Calculations on a C substitutional on Ge (next to 2 Ge and 2 Si) in SiGe [I-4m2] (under -0.8% of biaxial strain in the (001) plane, 1 in 15) with PET-OMAD-S (machine-learned potential) yield a substitution energy of 1.34 eV.

With PBEsol, we obtain for the (001) facet of CaMgO4 [P21/c] (5.2 Å film) a mean nearest-neighbour (NN) spacing of 1.722 Å, a height difference between the highest and lowest nuclei in the film of 3.453 Å and a shortest interatomic distance of 1.499 Å.

Calculations on an ultrathin sheet of HfTiS6 [Pm] (1 layer) with PBE+D3(BJ) yield a cleaving energy of 0.43 J m⁻².

With HSE06@PBE, we obtain for Pb2ZrSnO6 [P4mm] a calculated energy gap of 3.45 eV.

With PBEsol, we obtain for BPS2O2 [C2] a mean nearest-neighbour (NN) distance of oxygen for a coordination number of 2 of 1.522 Å and a mean nearest-neighbour (NN) distance of sulfur for a coordination number of 2 of 1.985 Å.

With MACE-MPA-0 (machine-learned potential), we obtain for Hf2ZrC3 [Immm] a volume per atom of 12.8 Å3/atom.

With r²SCAN, we obtain for Hf3ZrC2N2 [I4/mmm] an a-axis length of 4.593 Å and a lattice constant c of 9.177 Å.

With PBE, we obtain for the (110) facet of Pt3NiS4 [Pmmm] (14.9 Å film) (remark: doubtful: the gap is so narrow that the bands may be crossed or inverted) a calculated direct gap Eg,dir of 0.085 eV.